SCAN+rVV10 run on rhombohedral Ga2Al3PAs4 (space group R3m, #160) finished: hole mass (harmonic mean over directions) = 0.219 m_e
SOGGA run on tetragonal Ba4Bi2S (space group I4/mmm, #139) finished: hole mass (harmonic mean over directions) = 0.406 m_e
TASK run on triclinic PdPtSn2S8 (space group P-1, #2) finished: hole mass (harmonic mean over directions) = 0.712 m_e
GFN1-xTB (tight binding) run on cubic B4As3P (space group P-43m, #215) finished: hole mass (harmonic mean over directions) = 0.207 m_e, shear modulus (Hill average) = 129.8 GPa, Young's modulus (Hill average) = 305.1 GPa, highest zone-centre vibration of the computed cell = 721.9 cm⁻¹, energy of mixing from BP and BAs in the F-43m structure = 9.455 meV/atom, Poisson's ratio (Hill average) = 0.175
DFT-HSE06 run on cubic Rb6BiAsS8 (space group P-43m, #215) (remark: doubtful) finished: hole mass (harmonic mean over directions) = 2.924 m_e
MVS run on tetragonal LiO2Cl (space group P42/ncm, #138) (remark: doubtful) finished: hole mass (harmonic mean over directions) = 5.147 m_e
rSCAN run on Y2VAsO8 (space group I-4m2) finished: hole mass (harmonic mean over directions) = 3.877 m_e
DFT-HSE06 run on monoclinic CsRbK2Pd2Te4 (space group C2, #5) finished: hole mass (harmonic mean over directions) = 0.515 m_e